AgZnInTe₃ (silver zinc indium telluride) (#20)
functional: derived from a search for surface states (r²SCAN)
remark: may differ on a face or cut of like energy
surface-to-bulk band gap ratio (semilocal DFT): 100 %

InGa₂P₃ (indium gallium phosphide) (#9)
functional: derived from a search for surface states (r²SCAN)
remark: may differ on a face or cut of like energy
surface-to-bulk band gap ratio (semilocal DFT): 82 %

Ba₈Zr₃Sb₄O₂₄ (#164)
functional: derived from a search for surface states (r²SCAN)
surface-to-bulk band gap ratio (semilocal DFT): 91 %

LaY₃Sc₄O₁₂ (lanthanum yttrium scandium oxide) (#6)
functional: derived from a search for surface states (r²SCAN)
surface-to-bulk band gap ratio (semilocal DFT): 87 %

AgGaTeSe (#24)
functional: derived from a search for surface states (r²SCAN+rVV10)
remark: may differ on a face or cut of like energy
surface-to-bulk band gap ratio (semilocal DFT): 100 %

ZnGaPS (#160)
functional: derived from a search for surface states (r²SCAN+rVV10)
surface-to-bulk band gap ratio (semilocal DFT): 91 %

TaSb₃O₇ (#4)
functional: derived from a search for surface states (r²SCAN)
surface-to-bulk band gap ratio (semilocal DFT): 100 %

3C-SiC
functional: derived from a search for surface states (r²SCAN)
surface-to-bulk band gap ratio (semilocal DFT): 36 %

cubic Bi₂Sn₂O₇
functional: derived from a search for surface states (r²SCAN)
remark: the crystal distorts in a learned potential
surface-to-bulk band gap ratio (semilocal DFT): 75 %

ZnIn₂SnO₆ (zinc indium tin oxide) (#146)
functional: derived from a search for surface states (r²SCAN)
remark: may differ on a face or cut of like energy; a learned potential puts a cut that couldn't be used 0.25 J/m² lower
surface-to-bulk band gap ratio (semilocal DFT): 67 %

Ga₂GeS (#122)
functional: derived from a search for surface states (r²SCAN)
surface-to-bulk band gap ratio (semilocal DFT): 96 %

zinc-blende GaP (F-43m)
functional: derived from a search for surface states (r²SCAN)
surface-to-bulk band gap ratio (semilocal DFT): 71 %

calcio-olivine (Ca₂SiO₄)
functional: derived from a search for surface states (r²SCAN)
surface-to-bulk band gap ratio (semilocal DFT): 76 %

orthorhombic perovskite YInO₃
functional: derived from a search for surface states (r²SCAN)
remark: may differ on a face or cut of like energy
surface-to-bulk band gap ratio (semilocal DFT): 77 %

wakefieldite (YVO₄)
functional: derived from a search for surface states (r²SCAN)
surface-to-bulk band gap ratio (semilocal DFT): 89 %

Ag₂Ga₂Se₃S (#5)
functional: derived from a search for surface states (r²SCAN+rVV10)
remark: may differ on a face or cut of like energy
surface-to-bulk band gap ratio (semilocal DFT): 100 %

GeSi₁₅ (#1)
functional: derived from a search for surface states (r²SCAN)
remark: may differ on a face or cut of like energy
surface-to-bulk band gap ratio (semilocal DFT): 0.00 %

Ba6Al2O8(O2) (I4/m)
functional: derived from a search for surface states (r²SCAN)
surface-to-bulk band gap ratio (semilocal DFT): 93 %

hexagonal InGaO₃
functional: derived from a search for surface states (r²SCAN)
surface-to-bulk band gap ratio (semilocal DFT): 67 %

Cu₂ZnSiTe₂S₂ (#5)
functional: derived from a search for surface states (r²SCAN)
remark: a learned potential puts a cut that couldn't be used 0.09 J/m² lower
surface-to-bulk band gap ratio (semilocal DFT): 45 %

CaRh₂O₄ (calcium rhodium oxide) (#62)
functional: derived from a search for surface states (r²SCAN)
remark: may differ on a face or cut of like energy
surface-to-bulk band gap ratio (semilocal DFT): 45 %

wurtsalt ZnZrN2 (P3m1)
functional: derived from a search for surface states (r²SCAN)
remark: a learned potential puts a cut that couldn't be used 0.15 J/m² lower
surface-to-bulk band gap ratio (semilocal DFT): 94 %

Sr₂MgTeO₆ (#12)
functional: derived from a search for surface states (r²SCAN)
remark: may differ on a face or cut of like energy
surface-to-bulk band gap ratio (semilocal DFT): 87 %

HgZn₂Te₃ (mercury zinc telluride) (#9)
functional: derived from a search for surface states (r²SCAN+rVV10)
remark: may differ on a face or cut of like energy
surface-to-bulk band gap ratio (semilocal DFT): 100 %